Calculations on Er$_2$CH$_2$ in I$\bar{4}$m2 with PET-OMat-S (machine-learned potential) yield a formation energy of -0.23 eV per atom.